Simulation summary

Calculations on V_Mo^{0} in orthorhombic TaW2Mo (space group Imm2) (36-atom supercell) with DFT (r2SCAN) yield an average outward relaxation of the first-neighbor shell around the defect of -0.037 Å and a maximum host-atom displacement of 0.072 Å. Calculations on V_Ge^{0} (site 2 of 6) in monoclinic Ge5Si (space group C2) (48-atom supercell) with DFT (r2SCAN) yield an average outward relaxation of the first-neighbor shell around the defect of -0.266 Å and a maximum host-atom displacement of 0.431 Å. With DFT (r2SCAN), we obtain for V_Sb^{0} in rhombohedral Rb5AgSb2 (space group R-3m) (32-atom supercell) an average outward relaxation of the first-neighbor shell around the defect of -0.511 Å and a maximum host-atom displacement of 0.511 Å. Calculations on V_Pt^{0} (site 5 of 5) in trigonal Pt5S5Se4Te (space group P3m1) (45-atom supercell) with r²SCAN+D3(BJ) yield an average outward relaxation of the first-neighbor shell around the defect of 0.029 Å and a maximum host-atom displacement of 0.361 Å. Calculations on V_Sn^{0} in a sheet of ZrTi2Sn2Se10 (30-atom supercell) with DFT (r2SCAN) (remark: doubtful: the cell, or its vacuum, may be too small for this result) yield an average outward relaxation of the first-neighbor shell around the defect of 0.118 Å and a maximum host-atom displacement of 0.708 Å. With DFT (r2SCAN), we obtain for V_Mg^{0} (site 1 of 2) in monoclinic Mg2Zn6S7Se (space group Cm) (32-atom supercell) an average outward relaxation of the first-neighbor shell around the defect of -0.005 Å and a maximum host-atom displacement of 0.165 Å. Calculations on a neutral Cl vacancy in CsClF2 (space group R-3m) (32-atom cell) with DFT (r2SCAN) yield an average outward relaxation of the first-neighbor shell around the defect of 0.428 Å and a maximum host-atom displacement of 0.428 Å. Calculations on V_Cu^{0} in cubic MgTiCu4 (space group F-43m) (24-atom supercell) with DFT (r2SCAN) yield an average outward relaxation of the first-neighbor shell around the defect of -0.071 Å and a maximum host-atom displacement of 0.088 Å. Calculations on W_Al^{0} in tetragonal V3W2Al (space group P4/mmm) (24-atom supercell) with DFT (r2SCAN) yield an average outward relaxation of the first-neighbor shell around the defect of 0.003 Å and a maximum host-atom displacement of 0.100 Å. Calculations on a neutral Ba vacancy in Ba2MgGa4Al3 (space group P-4m2) (30-atom cell) with DFT (r2SCAN) yield an average outward relaxation of the first-neighbor shell around the defect of -0.050 Å and a maximum host-atom displacement of 0.101 Å. Calculations on V_Ga^{0} (site 1 of 2) in triclinic In3GaSe4 (space group P1) (32-atom supercell) with r²SCAN+D3(BJ) yield an average outward relaxation of the first-neighbor shell around the defect of -0.404 Å and a maximum host-atom displacement of 0.875 Å. Calculations on V_Si^{0} (site 1 of 3) in tetragonal Si7C (space group I-42m) (32-atom supercell) with DFT (r2SCAN) yield an average outward relaxation of the first-neighbor shell around the defect of -0.003 Å and a maximum host-atom displacement of 0.041 Å. Calculations on V_Se^{0} (site 3 of 3) in monoclinic MgPb4Se5 (space group C2/m) (30-atom supercell) with hybrid DFT (HSE06) yield an average outward relaxation of the first-neighbor shell around the defect of 0.008 Å and a maximum host-atom displacement of 0.290 Å. Calculations on V_Y^{0} in tetragonal Y2TaPd9 (space group P4/mmm) (24-atom supercell) with DFT (r2SCAN) yield an average outward relaxation of the first-neighbor shell around the defect of -0.046 Å and a maximum host-atom displacement of 0.128 Å. Calculations on a neutral Au-on-Bi antisite in AuBi2Te (space group R-3m) (28-atom cell) with DFT (r2SCAN) yield an average outward relaxation of the first-neighbor shell around the defect of -0.184 Å and a maximum host-atom displacement of 0.242 Å. With DFT (r2SCAN), we obtain for Pd_Sn^{0} in orthorhombic CaPd2Sn (space group Pmmn) (32-atom supercell) an average outward relaxation of the first-neighbor shell around the defect of -0.046 Å and a maximum host-atom displacement of 0.171 Å. Calculations on In_Mg^{0} in tetragonal Mg4In4Sn (space group I4/mmm) (27-atom supercell) with DFT (r2SCAN) yield an average outward relaxation of the first-neighbor shell around the defect of 0.018 Å and a maximum host-atom displacement of 0.140 Å. Calculations on a neutral C vacancy (next to 4 Mo and 2 W) in WMo3C4 (space group Pmn21) (32-atom cell) with DFT (r2SCAN) yield an average outward relaxation of the first-neighbor shell around the defect of 0.016 Å and a maximum host-atom displacement of 0.032 Å. With DFT (r2SCAN), we obtain for V_Na^{0} (site 2 of 2) in monoclinic Na2ZnO2 (space group P21/c) (40-atom supercell) an average outward relaxation of the first-neighbor shell around the defect of 0.149 Å and a maximum host-atom displacement of 0.426 Å. With DFT (r2SCAN), we obtain for a neutral C vacancy in Hf6CN5 (space group R-3) (48-atom cell) an average outward relaxation of the first-neighbor shell around the defect of 0.041 Å and a maximum host-atom displacement of 0.099 Å. Calculations on P_Al^{0} (site 1 of 2) in triclinic Ga4Al2PAs5 (space group P1) (24-atom supercell) with DFT (r2SCAN) yield an average outward relaxation of the first-neighbor shell around the defect of 0.010 Å and a maximum host-atom displacement of 0.089 Å. Calculations on Ta_Ti^{0} in monoclinic TiTaO4 (space group P21/c) (36-atom supercell) with DFT (r2SCAN) yield an average outward relaxation of the first-neighbor shell around the defect of -0.061 Å and a maximum host-atom displacement of 0.120 Å. With DFT-PBEsol, we obtain for V_Ta^{0} in orthorhombic LaTaN2O (space group Pmc21) (40-atom supercell) an average outward relaxation of the first-neighbor shell around the defect of 0.078 Å and a maximum host-atom displacement of 0.284 Å. Calculations on Se_S^{0} (site 1 of 2) in monoclinic Cd5S3Se2 (space group C2) (30-atom supercell) with DFT (r2SCAN) yield an average outward relaxation of the first-neighbor shell around the defect of 0.087 Å and a maximum host-atom displacement of 0.090 Å. Calculations on a neutral Zn vacancy (site 3 of 3) in Cd3HgZn3S7 (space group R3m) (42-atom cell) with DFT (r2SCAN) yield an average outward relaxation of the first-neighbor shell around the defect of 0.107 Å and a maximum host-atom displacement of 0.158 Å. With DFT (r2SCAN), we obtain for a neutral In vacancy (site 1 of 3) in In5AlAs6 (space group P-1) (36-atom cell) an average outward relaxation of the first-neighbor shell around the defect of -0.401 Å and a maximum host-atom displacement of 1.949 Å. With DFT (r2SCAN), we obtain for Ge_Si^{0} (next to 2 Ge and 2 Sn) in triclinic SnGe4Si (space group P1) (24-atom supercell) an average outward relaxation of the first-neighbor shell around the defect of 0.031 Å and a maximum host-atom displacement of 0.040 Å. Calculations on V_O^{0} (site 3 of 4) in monoclinic UPb2TeO8 (space group P21/c) (24-atom supercell) with DFT-PBEsol yield an average outward relaxation of the first-neighbor shell around the defect of 0.135 Å and a maximum host-atom displacement of 0.340 Å. With DFT (r2SCAN), we obtain for a neutral Ag vacancy in Ag2Zn5Al (space group I4/mmm) (32-atom cell) an average outward relaxation of the first-neighbor shell around the defect of -0.075 Å and a maximum host-atom displacement of 0.092 Å. Calculations on V_Ru^{0} (site 2 of 2) in monoclinic Sr2Ru3O8 (space group C2/m) (26-atom supercell) with DFT (r2SCAN) (remark: doubtful) yield an average outward relaxation of the first-neighbor shell around the defect of 0.296 Å and a maximum host-atom displacement of 0.447 Å. With hybrid DFT (HSE06), we obtain for Sr_La^{0} in rhombohedral SrLa2RuO6 (space group R-3) (30-atom supercell) an average outward relaxation of the first-neighbor shell around the defect of 0.099 Å and a maximum host-atom displacement of 0.135 Å. Calculations on V_K^{0} in monoclinic KC2N2I (space group C2/m) (24-atom supercell) with DFT (r2SCAN) yield an average outward relaxation of the first-neighbor shell around the defect of 0.284 Å and a maximum host-atom displacement of 0.370 Å.